Simulation summary

Compound	Symmetry	Case	Method	Average nearest-neighbour interatomic distance [angstrom]	Slab thickness between the outermost nuclei [angstrom]	Shortest interatomic contact [angstrom]
Nb3TiCN3	R3m	(11-20)-oriented surface, 6.2 Å thick	DFT-PBEsol	2.034	4.794	1.959
mercury thallium sulfide (HgTl4S2)	P-1	(100)-oriented surface, 11.6 Å thick	DFT-r2SCAN	2.883	10.72	2.724
barium zinc titanium selenide (BaZnTiSe4)	P4/nbm	(100)-oriented surface, 12.2 Å thick	DFT-HSE06	2.542	10.96	2.380
CaYPt2 intermetallic	Fm-3m	(110)-oriented surface, 4.9 Å thick	DFT-r2SCAN	2.803	3.065	2.765
lutetium thallium fluoride (Lu2TlF7)	Cmmm	(100)-oriented surface, 13.7 Å thick	DFT-HSE06	2.233	13.21	2.073
Ru2CoNi intermetallic	P-6m2	(11-20)-oriented surface, 6.5 Å thick	DFT-PBEsol	2.443	5.073	2.400
Rh6CoPt2	C2/m	(100) surface, 21.6 Å film	DFT-r2SCAN	2.635	20.77	2.519
Pt7Ag5 intermetallic	P2/m	(100)-oriented surface, 17.8 Å thick	DFT-r2SCAN	2.757	16.37	2.663
titanium zinc nitride (Ti3ZnN)	P6_3/mmc	(10-10)-oriented surface, 14.7 Å thick	DFT-r2SCAN	2.199	13.10	2.032
Sr4Mg3Zn2 intermetallic	C2/m	(110)-oriented surface, 4.3 Å thick	DFT-r2SCAN	2.896	3.219	2.680
Co6BSn2	Fm-3m	(111)-oriented surface, 17.2 Å thick	DFT-r2SCAN	2.107	16.07	1.937
MgSc3In2 intermetallic	P-3m1	(10-10)-oriented surface, 12.9 Å thick	DFT-r2SCAN	3.001	11.69	2.949